Task: estimate the DFT (r2SCAN) result for Cu3FeS4 (space group I-42m).
Answer: formation energy from the elements -0.42 eV per atom

Task: estimate the hybrid DFT (HSE06) result for ordered Sn$_{0.5}$Ge$_{0.5}$Se$_2$ (space group P-42c) (remark: doubtful: it includes the strain energy of another functional's geometry).
Answer: formation energy from the elements -0.32 eV per atom

Task: estimate the DFT-PBEsol result for ErHS (space group P-6m2).
Answer: formation energy from the elements -1.48 eV per atom

Q: What does PET-MAD-S 1.6 (machine-learned potential) give for potassium hexafluorobromate(V) (space group R-3m)?
A: The formation energy from the elements is -1.61 eV per atom.

Q: What does AM05 give for Al$_3$Co$_4$Cu (space group P4mm) (remark: doubtful: it includes the strain energy of another functional's geometry)?
A: The formation energy from the elements is -0.18 eV per atom.

Task: estimate the PET-OMat-S (machine-learned potential) result for FeIr$_2$ (space group P2$_1$/m).
Answer: formation energy from the elements -0.05 eV per atom

Task: estimate the DFT (LDA) result for C$_{28}$H$_{26}$Pb$_2$ (space group P-1) (remark: doubtful: it includes the strain energy of another functional's geometry).
Answer: formation energy from the elements 0.14 eV per atom

As measured, TiNi3 (D024, P63/mmc) has a formation enthalpy of -140 kJ/mol, or -0.363 eV/atom.
Q: What does DFT-PBEsol give for TiNi3 (space group R-3m)?
A: The formation energy from the elements is -0.51 eV per atom.

Task: estimate the SCAN result for MgS$_4$Ta$_2$ (space group Imm2) (remark: doubtful: it includes the strain energy of another functional's geometry).
Answer: formation energy from the elements -1.33 eV per atom

Task: estimate the TM result for As$_2$Cu$_2$Th (space group P-3m1).
Answer: formation energy from the elements -0.64 eV per atom

Q: What does DFT-PBEsol give for Ge$_2$Ni$_7$Si$_2$ (space group P3m1)?
A: The formation energy from the elements is -0.41 eV per atom.

Q: What does PET-OMat-S (machine-learned potential) give for TeSe2 (space group Pa-3) (remark: doubtful: it includes the strain energy of another functional's geometry)?
A: The formation energy from the elements is 0.18 eV per atom.

Q: What does DFT (r2SCAN) give for Al$_2$Ho (space group Fd-3m) (remark: not the ground state)?
A: The formation energy from the elements is -0.65 eV per atom.

Q: What does rVV10 give for C$_4$H$_9$Sb$_7$ (space group P2$_1$/m)?
A: The formation energy from the elements is 0.26 eV per atom.

Q: What does hybrid DFT (HSE06) give for Co$_2$PdSn$_4$ (space group C2/m)?
A: The formation energy from the elements is -0.05 eV per atom.

Task: estimate the DFT-PBEsol result for Fe$_5$Hf (space group F-43m).
Answer: formation energy from the elements -0.17 eV per atom